DFT results

When Cr2WO4Cl4 [#141] is calculated with r2SCAN+U, the computed band gap is 2.6 eV.

We ran r2SCAN+U on CrBF6 [P-1] and found that its computed band gap is 3.5 eV.

We ran the learned potential PET-MAD, at its own relaxed structure and not DFT's on Pt2GaSe5F [#2] and found that its MLIP-relaxed volume is 23.71 Å³/atom, its formation energy ΔEf with structures relaxed and evaluated by a machine-learned interatomic potential is -0.780 eV atom⁻¹ and its energy relative to competing phases from a machine-learning potential at its own optimized geometries is 92 meV per atom.

We ran r2SCAN meta-GGA on Co2Zr2TaN5 [#12] and found that its formation energy per atom is -1.1 eV atom⁻¹.

When the (20-21) surface of HfN [P63/mmc] is calculated with r2SCAN meta-GGA, the surface energy γ is 2.1 J m-2.

We ran r2SCAN+U on ZnFe5O8 [F-43m] and found that its net magnetic moment μ is 1.1 μB per atom. When Zn0.5Fe2.5O4 (alloy, spinel, Fd-3m) is measured, the saturation moment per atom is 0.829 μB.

When Co7PtB [#216] is calculated with r2SCAN meta-GGA, the largest site-resolved magnetic moment is 2.06 Bohr magnetons, the saturation magnetization is 1.38 T, the absolute value of the spin polarization at EF is 59 % and the energy of the lowest non-ferromagnetic order relative to the ferromagnetic state is 78 meV per magnetic atom.

When the (101) face of SrTmCuFeO5 [#99] is calculated with r2SCAN+U (remark: may be polar), the surface energy γ is 1.1 J m-2.

We ran r2SCAN meta-GGA on CrSi3 [P2/c] and found that its formation energy per atom is -0.1 eV atom⁻¹.

We ran r2SCAN meta-GGA on LaYb2N3 [#164] and found that its largest site-resolved magnetic moment is 0.83 Bohr magnetons, its saturation magnetization is 0.00 T, its absolute value of the spin polarization at EF is 0.00 % and its energy of the lowest non-ferromagnetic order relative to the ferromagnetic state is -6 meV per magnetic atom.

We ran r2SCAN meta-GGA on RaAg2F8 [#82] and found that its net magnetic moment μ is 0.0 μB per atom.

We ran r2SCAN+U+rVV10 on Fe2OCl4 [#36] and found that its mass per unit volume is 2.95 g/cc and its energy relative to the most stable decomposition products is 83 meV per atom.

When manganese(II) aluminate [#62] is calculated with r2SCAN+U, the mass per unit volume is 3.90 g/cc. In experiments on MnAl2O4 (spinel, Fd-3m), the density is 4.04 g/cm³ (X-ray density).

We ran r2SCAN+rVV10 on Cu2PF [#1] and found that its cell volume per atom is 13 Å³/atom.

When Ag2HfO3 [#167] is calculated with r2SCAN meta-GGA, the formation energy per atom is -1.9 eV atom⁻¹.

We ran AFQMC on cohesion (with the RPA's size correction) on Be3WN4 [#121] and found that its cohesive energy from auxiliary-field quantum Monte Carlo is 5.78 eV atom⁻¹ and its ratio of the correlation contribution to the total cohesive energy is 43 %.

When MnNbO3 [#2] is calculated with r2SCAN+U, the mass per unit volume is 5.53 g/cc and the energy relative to the most stable decomposition products is 43 meV per atom.

When Cu2MgO3 [#59] is calculated with r2SCAN+U, the B0 is 112 GPa.

We ran r2SCAN+rVV10 on NiCdZn [#74] and found that its modulus of rigidity (G) is 53 GPa and its modulus of elasticity in tension is 139 GPa.

When Ru3Ir [#166] is calculated with r2SCAN meta-GGA, the cell volume per atom is 14 Å³/atom.

We ran r2SCAN meta-GGA on TiNb2Al [Fm-3m] and found that its formation energy per atom is 0.0 eV atom⁻¹.

We ran DFT (PBEsol) on Sc8Ni5Ga3 [#221] and found that its net magnetic moment μ is 0.0 μB per atom.

When scandium orthoborate [#63] is calculated with derived from r2SCAN and from AFQMC on cohesion (with the RPA's size correction), the AFQMC cohesive energy density is 0.663 eV/Å³.

We ran r2SCAN meta-GGA on TiRu2O6 [#65] and found that its largest site-resolved magnetic moment is 0.89 Bohr magnetons, its saturation magnetization is 0.00 T, its absolute value of the spin polarization at EF is 17 % and its energy of the lowest non-ferromagnetic order relative to the ferromagnetic state is -59 meV per magnetic atom.

When LaNb8O14 [#55] is calculated with r2SCAN meta-GGA, the cell volume per atom is 12 Å³/atom.

When wurtzite Ge0.5Si0.5 is calculated with r2SCAN+rVV10, the cell volume per atom is 21 Å³/atom.

We ran r2SCAN+rVV10 on ZnSn2Sb2 [#194] and found that its cell volume per atom is 29 Å³/atom.

When Cu2ZnSnO4 [#4] is calculated with r2SCAN+rVV10, the net magnetic moment μ is 0.0 μB per atom.

When the (10-11) face of Ta2Co9Si [#164] is calculated with r2SCAN meta-GGA, the work function φ is 4.5 eV.

We ran RPBE on Ba2CaRuSb3 [#1] (compare: mixture) and found that its V0 (RPBE) is 34.61 Å³/atom and its ΔEf (RPBE) is -0.774 eV atom⁻¹.

When Ge3MoO9 [#1] is calculated with r2SCAN meta-GGA, the formation energy per atom is -1.8 eV atom⁻¹.

We ran r2SCAN meta-GGA on LaCo4Ru [#187] and found that its mass per unit volume is 8.51 g/cc, its energy relative to the most stable decomposition products is 136 meV per atom, its cohesive energy is 4.80 eV atom⁻¹ and its Fermi-level density of states is 1.02 per eV per atom.